First-principles data

Crystal	Theory	Result
cubic SrF2(110)/trigonal SiO2(10-11) heterostructure, lattice match 2	r2SCAN+rVV10 with HSE06 band edges	valence band step from SiO2 to SrF2 -1.50 eV; conduction band step from SiO2 to SrF2 -0.291 eV
orthorhombic InVO4(010)/monoclinic Y2GeO5(20-1) heterostructure	r2SCAN+rVV10 with HSE06 band edges	valence band step from Y2GeO5 to InVO4 -1.06 eV; conduction band step from Y2GeO5 to InVO4 -2.27 eV